amorphous SiO2 film surface with an areal OH density of 4.1/nm², reaction OH* + Hhfac → hfac* + H2O (Hhfac = hexafluoroacetylacetone (enol)), 1.45 nm² of surface per supercell | r2SCAN+rVV10 (remark: this method missed its lab check on barriers; one patch of a glass that a learned potential made; the slab has a lower form) | ETS − EIS, with the adsorbed state as initial state (IS): 1.14 eV | transition-state energy referenced to the reactants at infinite separation: 0.22 eV
Si(110) with a single hydrogen atom chemisorbed on each first-layer silicon atom, etch step (*Si)SiF3 + HF(g) → *SiH + SiF4(g) (HF breaking the last Si-Si back bond; once the site has reacted with 2 HF), simulation box with 1.25 nm² in-plane area | HSE06-D3(BJ)//r2SCAN+rVV10 (remark: r2SCAN+rVV10 missed its lab check on barriers) | E(TS) − E(adsorbed reactants): 1.74 eV | ΔE‡ measured from the separated reactants: 1.56 eV